We ran r2SCAN on r2SCAN+rVV10 geometries on a C atom (in C6H14N; bonded to H, N and 2 C; one of 2 alike) of the adsorbed product of the step SiH3(NiPr2) → SiH3* + NiPr2* on bare Mo(110) (coverage 0.89 per nm²) (remark: the product may have lower forms) and found that its ground-state Bader charge of C is 0.42 e, its Bader atomic charge q(C) in the core-hole final state, hole charge counted is -0.70 e and its number of electrons gained by the adsorbate on core-hole formation from Bader analysis, which overestimates the charge transfer is 0.56.